DFT results

Task: estimate the r2SCAN meta-GGA result for HgZn2MgSTe3 (No. 6) (remark: doubtful: it includes the strain energy of another functional's geometry).
Answer: alloy formation enthalpy from the Pm parent compounds MgZn3STe3 and MgHg3STe3 -6.675 meV per atom